[LAK on r2SCAN geometries] low-density a-InGaZnO₄ model with ρ = 5.53 g·cm⁻³, O atom (bonded to 3 In and 1 Ga at 1.90 to 2.32 Å), defect-free, quenched sample 1 (remark: such values missed their lab check; a learned potential made the glass): ¹⁷O quadrupole coupling C_Q (eQV_zz/h) = -2.78 MHz